First-principles data

DFT (PBEsol) predicts that Co substituting for Ni (site 1 of 2) in Ni2CuAl (space group I-4m2) (1 in 16) has a density of states within about 0.4 eV of the Fermi energy of 0.767 states/eV per atom and a near-E_F spin polarization of -4.14 %.

hybrid DFT (HSE06) predicts that silver-site cadmium (Cd_Ag) (next to 7 Ag, 2 Au and 2 Ga) in Ag7Au3Ga (space group P3) (1 in 21) has a density of states within about 0.4 eV of the Fermi energy of 0.253 states/eV per atom.

DFT (PBEsol) gives V2Ru3Fe3 (space group R3m) a density of states within about 0.4 eV of the Fermi energy of 0.837 states/eV per atom, a near-E_F spin polarization of -7.93 % and a maximum atom-resolved spin moment of 2.909 μ_B.

r2SCAN+D3(BJ) gives NbTe4Zr (space group P-3m1) a density of states within about 0.4 eV of the Fermi energy of 0.460 states/eV per atom.